Compound; Space group; System; Functional; Remark; Result
monoclinic K4AuCuAs2; C2/m; Hg-on-Au substitution (HgAu), 1/4 substitution; r2SCAN; doubtful: the moment doesn't fit the electron count, so bands are partly filled on this k-mesh; "theoretical largest eigenvalue gap in the neighborhood of the Fermi level 1.052 eV; theoretical E_LUMO − E_HOMO 0.000 eV"
monoclinic La8AgCu2; C2/m; (110) facet, 14.8 Å slab; r2SCAN; -; DOS near EF (about ±0.2 eV) 1.105 states/eV per atom